First-principles data

Calculations on a Zn atom (bonded to 4 O; 3.96 Å from the defect) at an O vacancy holding two H (charge 0; as two H on metals; the missing O was bonded to 2 Ga and 1 Zn; nearest metals Ga at 1.8 Å, Zn at 2.0 Å, Zn at 2.5 Å, Zn at 2.6 Å and Zn at 3.5 Å) in amorphous gallium-zinc oxide (1:2 Ga:Zn) with r²SCAN (remark: not checked against measurements; a learned potential made the glass; includes a lasting rearrangement of the glass; with the core hole its sign may differ) yield an initial-state ΔBE(Zn 1s) vs. the Zn mean in the defect-free film of -0.14 eV and an initial-state chemical shift of the Zn 1s XPS binding energy from the same atom's defect-free value of 0.04 eV.
Calculations on amorphous LaAlO3 with one added Mg atom (total charge +2, sample mean over the set of cells) with r²SCAN (remark: not checked against measurements; a learned potential made the glass; a lower path may be missing) yield an energy barrier to migrate 10 Å from the most stable site of 2.87 eV.